Calculated properties

r²SCAN on r²SCAN+rVV10 geometries run on γ-InSe (R3m) doped with Cd on 6.25% of the In sites (1.1×10²¹ cm⁻³), bulk van der Waals crystal, ordered neutral dopants on the site next to 3 Se and 1 In in the layer's lower half along z, lattice fixed at undoped-host r2SCAN+rVV10 values, 3m site, without spin-orbit coupling (remark: not checked against measurements; another form is close in energy, and other methods may prefer it) finished: Fermi level below the valence band edge (undoped host with as many holes in jellium) = 0.462 eV
rev-vdW-DF2 on r²SCAN+rVV10 geometries run on amorphous SiOCN with 11 at.% H (Si₄₀O₄₀N₁₈C₁₀H₁₄ model), reaction Si-N + CH3OH → Si-OCH3 + H-N of one molecule with one Si-N bond, attack at Si bearing 2 O and 2 N, on one 1.75 Å bond picked for its low-lying product, the leaving N shared by 3 Si at 125° and 126° to the bond (remark: barely checked against measurements; the glass is a bond-switching model; probably about 0.2 eV too low, to judge by coupled cluster on molecules) finished: transition-state energy (relative to the free gas and the empty glass) = 0.83 eV, activation barrier (from the molecule's lowest state beside the bond) = 1.59 eV
PBEsol run on hydroxylated m-HfO₂(1̄11) (2.3 terminal OH and 2.3 μ-OH per nm²), band of the Hf-O stretch of OH bonded to two Hf (one mode per cell) at the reacting site after the step O-H* + MoOCl4 → O-MoOCl3* + HCl, 1.3 nm² surface cell (remark: other bonds also changed, which the equation doesn't show; the product may have lower forms) finished: mean length of the stretching bonds = 2.062 Å
LAK on r²SCAN geometries run on Bi-substituted AlN (P63mc, N-site dopant fraction 2.78%, dopant concentration 1.3×10²¹ cm⁻³), neutral dopants arranged periodically, fixed undoped r2SCAN cell, without spin-orbit interaction (remark: not checked against measurements) finished: number of free carriers per dopant in the host's bands = 0.00
binary-encounter-Bethe (BEB) theory on G0W0 levels//ωB97X-D3(BJ) run on gaseous AlMe(SMe), name: (methanethiolato)(methyl)aluminium (remark: not checked against measurements) finished: electron energy at the peak of the ionization cross section = 60 eV
PBEsol on r²SCAN geometries run on RhAl (rhodium aluminide) [Pm3̄m, No. 221], Ta(Rh), Δμi ≤ 0 and vacancy E_f ≥ 0 as the only bounds on the rich limits, no limits from other compounds (remark: not checked against measurements) finished: solution energy (Rh-rich, Ta from bulk Ta) = 3.39 eV, solution energy (Al-rich, Ta from bulk Ta) = 1.45 eV
RPBE//r²SCAN+rVV10 run on amorphous SiO₂ with 4.1 F/nm², ligand transfer F* + GaCl3 → Cl* + GaFCl2, which hands Cl to a top Si atom (originally bonded to 3 O and 1 F), 1.45 nm² supercell (remark: not checked against measurements; one patch of a glass that a learned potential made; the surface is metastable, as it has a lower form) finished: adsorption energy before reaction (negative if bound) = 0.22 eV, reaction energy (from the separated reactants to the separated products) = 0.85 eV, reaction energy (from the separated reactants to the adsorbed products, before desorption) = 1.53 eV, desorption energy of the gaseous product = -0.68 eV
PBEsol run on hydroxylated h-La₂O₃(0001) (10.0 OH nm⁻²), band of the bend of OH bonded to three La (mixed with the antisymmetric La-O stretch of OH bonded to three La; the 5th highest in wavenumber of 6 such; 6 modes per cell), 1.2 nm² surface cell (remark: not checked against measurements; one of several forms of this termination) finished: infrared intensity (per cell, field normal to the surface) = 21 km/mol
ωB97M-V/SMD//B3LYP-D4 run on the aqueous cleavage of the Si-Si bond of SiF3-SiH2OH (a cluster model of silicon) by HF2⁻, 3 further explicit waters, etchant at 1 mol/L, associative path (remark: this method missed its lab check) finished: Gibbs energy barrier at 25 °C (largest rise from the reactants or any minimum reached first) = 49.4 kJ/mol, log10 of the Eyring rate per bond in s⁻¹ (25 °C, 1 mol/L of etchant) = 4.1, log10 of the second-order Eyring rate constant per bond in L mol⁻¹ s⁻¹ (25 °C, dilute limit) = 8.8
harmonic transition-state theory on RPBE//rev-vdW-DF2 run on the reaction Ir(MeCp)(cod)* + H* → Ir(cod)* + MeCpH* on Ir(100), MeCpH: 1-methylcyclopentadiene, cod: 1,5-cyclooctadiene (remark: the path may rise further; only an estimate, as no saddle converged) finished: log10 of the forward rate constant in s⁻¹ (200 °C, per site at unit coverages) = 10.2, log10 of the forward rate constant in s⁻¹ (300 °C, per site at unit coverages) = 10.5, log10 of the forward rate constant in s⁻¹ (400 °C, per site at unit coverages) = 10.6, log10 of the backward rate constant in s⁻¹ (300 °C, per site at unit coverages) = -11.2
rev-vdW-DF2//r²SCAN+rVV10 run on F-terminated Ge(001)-(2×1), reaction H2(g) + F* → H* + HF(g) (exchange with a surface group; the two bonds swap partners) at a surface Ge atom, 2.56 nm² supercell (remark: not checked against measurements) finished: adsorption energy before reaction (negative if bound) = -0.06 eV, reaction energy (from the separated reactants to the separated products) = 0.16 eV, reaction energy (from the separated reactants to the adsorbed products, before desorption) = -0.31 eV, desorption energy of the gaseous product = 0.47 eV
HSE06 ΔSCF on r²SCAN+rVV10 geometries run on pristine (101̄0) facet of β-phase Si₃N₄, surface N atom (bonded to 4 Si; 1.9 Å below the adsorbate-free surface's top heavy atom; one of 3 alike) beside intact adsorbed EtOH, adsorption density 0.76 nm⁻² (remark: its lab check passed, but had no case like this; a bond of the surface opens) finished: core-level N 1s binding energy (from the vacuum level of the adsorbate-free surface, calibrated to one measured line) = 404.25 eV, core-level N 1s binding-energy shift (relative to the substrate's own line) = 0.66 eV
r²SCAN+rVV10 run on ZrCl₄ on 1 ML F-capped Si(111) (one F atop each top Si), 0.87 intact molecules per nm² (remark: an idealized termination; at best metastable, as a reacted form is lower in r2SCAN+rVV10) finished: deformation energy of the surface = 0.02 eV, deformation energy of the adsorbate = 0.04 eV, interaction energy of the deformed adsorbate and surface = -0.43 eV, nonlocal dispersion term of the adsorption energy = -0.29 eV, zero-point energy change on adsorption = 0.01 eV, highest harmonic wavenumber of the adsorbate = 420 cm-1
r²SCAN on HSE06 geometries run on C (carbon) [Fd3̄m, No. 227], Mg(C)-Sn(C) pair, charge +1, spin 1/2, about Cs symmetry, nucleus: C with 4 C at 1.53 to 1.54 Å, 2.37 Å from the atom with the most spin, mean of 2 alike (remark: in a test radical the isotropic part was over 25% off the all-electron value) finished: isotropic ¹³C hyperfine coupling a = 9.35 MHz, axial ¹³C hyperfine coupling b (A∥ = a + 2b) = 2.35 MHz
DD-PBE0 on HSE06 geometries run on theta-aluminum oxide [C2/m, No. 12], Ga(Al)-Vac(O) pair, charge -1, spin 1/2, on the Al site with 4 O at a mean 1.77 Å and the O site with 3 Al at a mean 1.79 Å, about C1 symmetry, nucleus: Al with 5 O at 1.89 to 2.05 Å, with the most spin finished: net spin on the atom (in its Voronoi cell) = 0.284 electrons
HISS run on a Si dangling bond (backed by two C and one N) with P in place of the Si near the interface of nitrided SiO2 on 4H-SiC(11-20), 0.7 Å into the 4H-SiC from interface 1 (remark: one site in one model; not checked against measurements) finished: passivation reaction energy (negative if exothermic) exchanging atoms with black P and Si (Fermi level at mid-gap of 4H-SiC) = 0.02 eV
PBEsol on r²SCAN geometries run on Fe interstitial in carbon-doped oxide (SiCOH) with CH3:Si = 2:3, charge: +1, configurational average over supercells (remark: not checked against measurements; the glass is a bond-switching model; an electronic state is unsure) finished: barrier to migrate 10 Å from its lowest site = 0.65 eV
r2SCAN run on amorphous In₂O₃, O atom (bonded to 4 In; 3.98 Å from the defect) at interstitial H (charge +1; as a hydroxyl; nearest metals In at 2.5 Å, In at 2.6 Å, In at 2.6 Å, In at 3.0 Å and In at 3.4 Å) (remark: such values missed their lab check; a learned potential made the glass) finished: quadrupole coupling C_Q of ¹⁷O = 2.69 MHz, field-gradient asymmetry η = 0.78
HSE06-D3(BJ)//r²SCAN+rVV10 run on NiF2(110), reaction Ni* + TMEDA(g) → Ni(TMEDA)* (TMEDA = tetramethylethylenediamine) at a top Ni atom (originally bonded to 5 F), 1.20 nm² cell (remark: not checked against measurements) finished: reaction energy of the ligand's uptake = -2.68 eV
ωB97M-V/SMD//B3LYP-D4 run on aqueous cleavage of the Si-H bond of Si-H at a corner of a ten-atom cage cut from silicon and capped with H, as on a (111) face (a cluster model of silicon) by HF with H3O⁺, 3 more waters included explicitly, 1 mol dm⁻³ etchant with its components already associated, proceeds directly with no adduct (remark: this method missed its lab check; the change with temperature is unreliable) finished: Gibbs energy barrier at 80 °C (largest rise from the reactants or any minimum reached first) = 152.9 kJ/mol, log10 of the Eyring rate per bond in s⁻¹ (80 °C, 1 mol/L of preassociated etchant) = -9.7
TASK run on interstitial H near the interface of SiO2 on Si(001), 0.4 Å into the amorphous SiO2 from interface 1, bonded to 1 O at charge +1, bonded to 1 Si at charge -1 (remark: one site in one model; a metastable level in HSE06; its rebonding leaves an atom further out short of a bond; the same calculation in HSE06 missed its lab check) finished: transition level above valence band of Si (+1/0) = 0.50 eV, transition level above valence band of Si (0/-1) = 0.58 eV
ωB97M-V/C-PCM//B3LYP-D4 run on aqueous oxidation of the Si-As bond of SiH2(OH)-AsH2 (a cluster model of arsenic-doped silicon) by peracetic acid with HF, 1 mol dm⁻³ preassociated etchant, 3 further water molecules treated explicitly, oxidation in more than one elementary step (remark: this method missed its lab check) finished: Gibbs energy barrier at 25 °C (largest rise from the reactants or any minimum reached first) = 87.2 kJ/mol, log10 of the Eyring rate per bond in s⁻¹ (25 °C, 1 mol/L of preassociated etchant) = -2.5
LAK on r²SCAN geometries run on amorphous Ga₂O₃, O atom (neighbours Ga at 1.83 Å (which has 4 O), Ga at 2.01 Å (5 O), Ga at 2.10 Å (5 O); 2.22 Å from the defect) at an O vacancy (charge +2; the missing O was bonded to 3 Ga; nearest metals Ga at 1.8 Å, Ga at 2.5 Å, Ga at 2.5 Å, Ga at 2.5 Å and Ga at 3.1 Å) (remark: such values missed their lab check; a learned potential made the glass; includes a lasting rearrangement of the glass) finished: quadrupole coupling C_Q of ¹⁷O = 5.80 MHz, field-gradient asymmetry η = 0.47
PBEsol run on a single C adatom on Rh(100) (remark: not checked against measurements) finished: adsorption energy from the free atom (negative if bound) = -8.840 eV